BaSrRuSnO6 (I-4) was studied in HSE06, where its magnetic moment equals 0.20 μ_B/atom.

Within PBE, NbMn2Al (Fm-3m) is found to have a magnetic moment of 0.50 μ_B/atom.

Within PBE+D3(BJ), a sheet of CdCl2-type NiCl2 (R-3m) (1 layer) is found to have a magnetic moment of 0.67 μ_B/atom.

Within PBE, the (110) surface of L21 FeCo2Si (3.9 Å film) is found to have a magnetic moment of 1.25 μ_B/atom.